r²SCAN + T-matrix and Boltzmann transport predicts that a substitutional Mg impurity at the C site in zincblende SiC (q = +4, Mg relaxed into a vacancy–Mg_i-like complex, phonon–electron scattering omitted, n_def = 1 × 10^20 cm^-3) (remark: this method missed its lab check on dopants that give free carriers; the defect's scattering is probably a little low; may not be converged in the phonon mesh) has a lattice thermal conductivity suppression (1 − κL/κL,0) at 300 K of 64 % and an increase in inverse thermal conductivity at 300 K of 3.5 m K/kW.